First-principles data

compound & symmetry & functional & VB1–VB2 splitting [eV] \\
\hline
ThH2Cl2 & R-3m & r²SCAN+rVV10 & 1.29 \\
C14H14S2 & P21/c & r²SCAN+rVV10 & 0.00 \\
Li2Ba2SbAs & P-6m2 & r²SCAN+rVV10 & 0.00 \\
Tl3BSe3 & P21/m & r²SCAN+rVV10 & 0.21 \\
KVO$_6$HP & #61 & r²SCAN & 0.00 \\
monoclinic zinc diarsenide & - & r²SCAN & 0.00 \\
Li$_2$CsTeCl & #107 & r²SCAN+rVV10 & 0.12 \\
Sn$_2$Ti$_2$K$_2$O$_7$ & #164 & r²SCAN & 1.48 \\